{"compound": "Ga4Al6P2Sb3As5", "space_group": "C2", "method": "hybrid DFT (HSE06)", "energy relative to the composition-weighted average of Ga2Al3PAs4 and Ga2Al3PSb4 in their Imm2 forms [meV atom⁻¹]": 17.99}
{"compound": "Ga2Al3PSb2As2", "space_group": "C2", "method": "LAK", "remark": "doubtful: it includes the strain energy of another functional's geometry", "energy relative to the composition-weighted average of Ga2Al3PAs4 and Ga2Al3PSb4 in their Imm2 forms [meV atom⁻¹]": 16.99}